Computed values

r2SCAN+rVV10 run on HgS (Pm-3n) finished: average QTAIM charge of Hg = 0.60 e, average QTAIM charge of S = -0.60 e